Q: What does r2SCAN on HSE06 geometries give for boron-site nickel in boron nitride (BN) (F4̄3m) (charge 0, spin 3/2, about Td symmetry, nucleus: B with 4 N at 1.55 to 1.56 Å, 5.12 Å from the atom with the most spin, mean of 12 alike)?
A: The quadrupole coupling eQVzz/h of ¹¹B is 0.09 MHz and the net spin on the atom (in its Voronoi cell) is 0.002 electrons.